Calculated properties

We ran r2SCAN+rVV10 on Ag2Pb2O3 (I4/mmm, #139) and found that its mean atomic volume is 19.3 A^3/atom.
We ran r2SCAN+rVV10 on AgZnAs (F-43m, #216) and found that its mean atomic volume is 18.5 A^3/atom.
When RbN (C2/m, #12) is calculated with r2SCAN meta-GGA, the mean atomic volume is 38.3 A^3/atom.
When SrZrN2 (R-3m, #166) is calculated with r2SCAN meta-GGA, the mean atomic volume is 14.6 A^3/atom.
When K4CdAsP (I4mm, #107) is calculated with r2SCAN meta-GGA, the mean atomic volume is 33.9 A^3/atom.
When Ba6Si2OS (R-3, #148) is calculated with r2SCAN+rVV10, the mean atomic volume is 34.5 A^3/atom.
We ran r2SCAN meta-GGA on ScWRe2C3 (P3m1, #156) and found that its mean atomic volume is 11.2 A^3/atom.
When Ba3BiSnO4 (I4/mmm, #139) is calculated with r2SCAN meta-GGA, the mean atomic volume is 26.3 A^3/atom.